Simulation summary

GGA-PBE run on GaAlPSb (space group R3m) (remark: doubtful: it includes the strain energy of another functional's geometry) finished: ΔEf = -0.2 eV/atom
PET-OMat-S (machine-learned potential) run on HfSTe (space group P3m1), two-dimensional structure, 1-layer-thick film (remark: doubtful: it includes the strain energy of another functional's geometry) finished: ΔEf = -1.2 eV/atom
GGA-PBE run on IrNiSi2 (space group Pmn21) finished: ΔEf = -0.6 eV/atom
PBE+D3 run on Na3PS4 (space group I-43m) (remark: doubtful: it includes the strain energy of another functional's geometry) finished: ΔEf = -1.0 eV/atom
PBE+D3 run on Sr2PbO4-type Cd2SnO4 finished: ΔEf = -1.5 eV/atom
PBE+D3(BJ) run on Al4As3P (space group P-43m) finished: ΔEf = -0.5 eV/atom
LDA run on GeSc2SeTe3 (space group Imm2) (remark: doubtful: it includes the strain energy of another functional's geometry) finished: ΔEf = -0.9 eV/atom
SevenNet-0+D3(BJ) (machine-learned potential) run on Al3GaO6 (space group R3) finished: ΔEf = -2.8 eV/atom
r²SCAN run on RuPd2NiGe2 (space group P-4m2) (remark: doubtful: it includes the strain energy of another functional's geometry) finished: ΔEf = -0.3 eV/atom
PET-OMAD-S (machine-learned potential) run on GeSb2SeTe3 (space group R3m), sheet, 1 layer (remark: doubtful: it includes the strain energy of another functional's geometry) finished: ΔEf = -0.1 eV/atom
GGA-PBEsol run on LiBaBi (space group P-6m2) finished: ΔEf = -0.8 eV/atom
GGA-PBE run on CdHgSTe (space group P3m1) (remark: doubtful: it includes the strain energy of another functional's geometry) finished: ΔEf = -0.3 eV/atom
SevenNet-0 (machine-learned potential) run on Li4AlTaO6 (space group Amm2) finished: ΔEf = -2.5 eV/atom
PBE+D3(BJ) run on BiSbTe3 (space group R3m) finished: ΔEf = -0.2 eV/atom
r²SCAN run on NbWSe4 (space group Cm), two-dimensional structure, 1-layer-thick film (remark: doubtful: it includes the strain energy of another functional's geometry) finished: ΔEf = -0.8 eV/atom
revPBE run on ReWMoO9 (space group P2/m) (remark: doubtful: it includes the strain energy of another functional's geometry) finished: ΔEf = -1.7 eV/atom